WC gives AuInSn2 (P-3m1) a wavenumber of the lowest-lying optical phonon at the Brillouin zone centre (negative if imaginary) of 57.91 cm^-1.
GGA-PBEsol gives Ba2O6TiZr (Fm-3m) a wavenumber of the lowest-lying optical phonon at the Brillouin zone centre (negative if imaginary) of 119.1 cm^-1, a ⟨ε∞⟩ of 5.700, a directionally averaged long-wavelength refractive index of 2.387 and a linear birefringence (e-ray index minus o-ray index) of 0.000.
GGA-PBEsol predicts that KLaO6Ti2 (Fm-3m) has a wavenumber of the lowest-lying optical phonon at the Brillouin zone centre (negative if imaginary) of -162.1 cm^-1, a ⟨ε∞⟩ of 6.758, a directionally averaged long-wavelength refractive index of 2.599 and a linear birefringence (e-ray index minus o-ray index) of 0.000.
PET-MAD-S 1.6 (machine-learned potential) gives HfTiTe4 (Pc) a wavenumber of the lowest-lying optical phonon at the Brillouin zone centre (negative if imaginary) of 49.13 cm^-1.
MACE-MPA-0 (machine-learned potential) gives CoEu3O4 (Pm-3m) a wavenumber of the lowest-lying optical phonon at the Brillouin zone centre (negative if imaginary) of -125.3 cm^-1.
r2SCAN+D4 predicts that GaP (R-3m) (biaxial ε∥ = +1%, (11-20) plane) has a wavenumber of the lowest-lying optical phonon at the Brillouin zone centre (negative if imaginary) of 77.91 cm^-1, a ⟨ε∞⟩ of 11.03 and a directionally averaged long-wavelength refractive index of 3.321. In experiments on unstrained GaP (F-43m), the electronic permittivity is 9.1 (optical dielectric constant) and the refractive index is 3.2 (298 K).
MACE-MPA-0 (machine-learned potential) gives FeNiReTi (P4mm) a wavenumber of the lowest-lying optical phonon at the Brillouin zone centre (negative if imaginary) of 104.5 cm^-1.
GGA-PBE predicts that HfZrO4 (P-4m2) (-0.8% biaxial strain in the (001) plane) has a wavenumber of the lowest-lying optical phonon at the Brillouin zone centre (negative if imaginary) of 75.63 cm^-1, a ⟨ε∞⟩ of 5.246, a directionally averaged long-wavelength refractive index of 2.290 and a linear birefringence (e-ray index minus o-ray index) of -0.121.
PET-MAD-S 1.6 (machine-learned potential) gives PtRhTa6 (P4/mmm) a wavenumber of the lowest-lying optical phonon at the Brillouin zone centre (negative if imaginary) of 56.52 cm^-1.
GGA-PBEsol predicts that KLaZr2O6 (P4/mmm) (on the lattice of KLaTi2O6) has a wavenumber of the lowest-lying optical phonon at the Brillouin zone centre (negative if imaginary) of -178.3 cm^-1, a ⟨ε∞⟩ of 4.789, a directionally averaged long-wavelength refractive index of 2.188 and a linear birefringence (e-ray index minus o-ray index) of -0.055.
GGA-PBEsol predicts that BeSiZr (P6_3/mmc) (biaxial ε∥ = -1%, (11-20) plane) has a wavenumber of the lowest-lying optical phonon at the Brillouin zone centre (negative if imaginary) of 190.3 cm^-1.
SevenNet-l3i5 (machine-learned potential) predicts that Mg3SeTe2 (P6_3mc) has a wavenumber of the lowest-lying optical phonon at the Brillouin zone centre (negative if imaginary) of 24.67 cm^-1.
PBE+D3(BJ) gives NbSSe (P6_3mc) a wavenumber of the lowest-lying optical phonon at the Brillouin zone centre (negative if imaginary) of 18.87 cm^-1.
rVV10 predicts that Pt2S3Se (P3m1) (in the Zr2S3Se lattice) has a wavenumber of the lowest-lying optical phonon at the Brillouin zone centre (negative if imaginary) of 19.49 cm^-1.
PET-OMAD-S (machine-learned potential) gives NaCl-type BaS (uniaxial ε_[110] = +2%, ε⊥ = 0) a wavenumber of the lowest-lying optical phonon at the Brillouin zone centre (negative if imaginary) of 130.3 cm^-1.
EAM (force field) gives L10 AuCu (P4/mmm) (remark: doubtful: it relaxed to a cell whose proportions differ from the given one's by over 8%) a wavenumber of the lowest-lying optical phonon at the Brillouin zone centre (negative if imaginary) of 138.6 cm^-1.
r²SCAN predicts that tetragonal chalcocite (Cu2S) (uniaxial strain ∥ [110]: -1%) has a wavenumber of the lowest-lying optical phonon at the Brillouin zone centre (negative if imaginary) of 50.55 cm^-1.
GGA-PBE predicts that HgMnS2 (P3m1) (in the HgZnS2 lattice) has a wavenumber of the lowest-lying optical phonon at the Brillouin zone centre (negative if imaginary) of 35.13 cm^-1.
MACE-MPA-0 (machine-learned potential) gives O4SiZr (P6_3mc) a wavenumber of the lowest-lying optical phonon at the Brillouin zone centre (negative if imaginary) of 25.80 cm^-1.
SevenNet-0 (machine-learned potential) predicts that LaO4Ta (Pmn2_1) has a wavenumber of the lowest-lying optical phonon at the Brillouin zone centre (negative if imaginary) of -45.99 cm^-1.
GGA-PBE predicts that a 2D form of MoSeTe (in-plane strain: +1%, biaxial) has a wavenumber of the lowest-lying optical phonon at the Brillouin zone centre (negative if imaginary) of 132.9 cm^-1.
PET-OMat-S (machine-learned potential) gives Fe2PtNi (I4/mmm) a wavenumber of the lowest-lying optical phonon at the Brillouin zone centre (negative if imaginary) of 155.9 cm^-1.
GGA-PBE predicts that a 2D form of MoTe2 (+1.6% in-plane uniaxial strain perpendicular to the shortest lattice vector) has a wavenumber of the lowest-lying optical phonon at the Brillouin zone centre (negative if imaginary) of 113.5 cm^-1.
GGA-PBEsol gives GaAlN2 (P4/mmm) (on the lattice of ScAlN2) a wavenumber of the lowest-lying optical phonon at the Brillouin zone centre (negative if imaginary) of 162.2 cm^-1.
MACE-MPA-0 (machine-learned potential) predicts that AuNaTe (P6_3/mmc) (uniaxial ε_[0001] = +1%, ε⊥ = 0) has a wavenumber of the lowest-lying optical phonon at the Brillouin zone centre (negative if imaginary) of 13.16 cm^-1.
GGA-PBEsol gives NbMo (Cmmm) (at 4 GPa) a wavenumber of the lowest-lying optical phonon at the Brillouin zone centre (negative if imaginary) of 198.1 cm^-1.
PW91 gives Al2NiRh (P4/mmm) a wavenumber of the lowest-lying optical phonon at the Brillouin zone centre (negative if imaginary) of 147.6 cm^-1.
DFT-LDA predicts that a sheet of GeSSe (+1.2% uniaxial strain in its plane, at right angles to a shortest lattice vector) has a wavenumber of the lowest-lying optical phonon at the Brillouin zone centre (negative if imaginary) of 126.1 cm^-1.
PET-OMat-S (machine-learned potential) gives NbSi4Ta3 (Pmmm) a wavenumber of the lowest-lying optical phonon at the Brillouin zone centre (negative if imaginary) of -93.75 cm^-1.
GGA-PBEsol predicts that As2B3Sb (P3m1) (uniaxial strain ∥ [0001]: -2.4%) has a wavenumber of the lowest-lying optical phonon at the Brillouin zone centre (negative if imaginary) of 96.27 cm^-1, a ⟨ε∞⟩ of 10.46 and a directionally averaged long-wavelength refractive index of 3.234.
PET-MAD-S 1.6 (machine-learned potential) gives PbTe2Zn (P-4m2) a wavenumber of the lowest-lying optical phonon at the Brillouin zone centre (negative if imaginary) of 31.12 cm^-1.
DFT-LDA gives CdI4Pb (P3m1) a wavenumber of the lowest-lying optical phonon at the Brillouin zone centre (negative if imaginary) of 16.21 cm^-1.